crystal & symmetry & theory & Li-site bond length averaged over the 2 nearest neighbours [Å] \\
\hline
LiH$_4$BiO$_4$ & #10 & PBE+D3(BJ) & 2.112 \\